Computed values

## O DB back-bonded to one Si near SiO2/Si(001), structure model 3, 5.3 Å into the amorphous SiO2 from interface 1, total charge 0, reaction: O-H + H′2 → O-H′ + HH′
r²SCAN+rVV10 results
remark: one path at one site in one model; the same calculation in HSE06 missed its lab check
forward barrier height: 2.74 eV

## V_O near the SiO2/4H-SiC interface, polar (0001) and (000-1) faces, 5.6 Å into the amorphous SiO2 from interface 2, the C face, (000-1), of 4H-SiC against SiO2, total charge 0, reaction: Si-Si + H2O → Si-OH + H-Si
RPBE results
remark: one path at one site in one model; an end point may not be fully relaxed; not checked against measurements
forward barrier height: 2.25 eV
backward barrier: 3.04 eV
ΔE_rxn: -0.79 eV

## Si₂Ge-back-bonded Ge dangling bond near the interface of SiO2 with strain-free Si0.5Ge0.5(001), 0.5 Å into the Si0.5Ge0.5 from interface 2, total charge 0, reaction: Ge-H → H in one of that atom's back bonds
r2SCAN meta-GGA results
remark: one path at one site in one model; the same calculation in HSE06 missed its lab check
forward barrier height: 1.41 eV